{"compound": "clean Ru(0001)", "system": "reaction Ru(tmm)(CO)3 → C7H5O3Ru* + H* (by C-H scission; Ru(tmm)(CO)3 = tricarbonyl(trimethylenemethane)ruthenium) at a full inhibitor layer of trimethoxy(propyl)silane (bound by Si(nPr)(OMe)3 → SiC6H15O3* + ½ H2; 1.9 per nm²), 1.57 nm² cell", "method": "r²SCAN+rVV10", "remark": "an unconfirmed saddle; the inhibitors move aside, over an unknown barrier", "Bader atomic charge of the Ru atom taking part in the reaction, at the transition state [e]": 0.11, "Bader atomic charge of the C atom taking part in the reaction, at the transition state [e]": -0.30, "Bader atomic charge of the H atom taking part in the reaction, at the transition state [e]": -0.07}